Calculated properties

| Crystal | Space group | Method | Result |
|---|---|---|---|
| MgNiSi2 | Cmcm | r2SCAN meta-GGA | Re(ε) at 633 nm 1.6; ε2 at 633 nm 33 |
| V6Mo5Pd | Immm | r2SCAN meta-GGA | V 3d projected DOS at the Fermi level (states/eV per V atom) 0.50; Mo 4d projected DOS at the Fermi level (states/eV per Mo atom) 0.38; Pd 4d projected DOS at the Fermi level (states/eV per Pd atom) 0.26 |
| NbTeSeI2 | C2/m | r2SCAN+rVV10 | valence band DOS mass 2.5 mₑ; effective density of states for holes at room temperature 9.8e+19 per cm³; ΔE(VB1–VB2) 0.47 eV |
| ZrTi2Pd8 | C2/m | r2SCAN meta-GGA | bare Drude plasma energy 2.88 eV; lowest unscreened intraband plasma energy over electric-field directions 2.59 eV; position of the lowest plasmon resonance 9.74 eV; solar absorptance of an opaque sample 44 %; light transmittance τv of a 10 nm layer 18 %; spectral width of the hyperbolic regime 0.00 eV |